Computed values

Experimentally, unstrained ZrO2 (tetragonal, P42/nmc) has a band gap of 5.8 eV. When tetragonal zirconia (uniaxial strain ∥ [001]: -1%) is calculated with HSE12, the computed band gap E<sub>g</sub> is 6.15 eV.
We ran DFT-HSE06 on WMo2STe5 (Cm) and found that its computed band gap E<sub>g</sub> is 1.24 eV.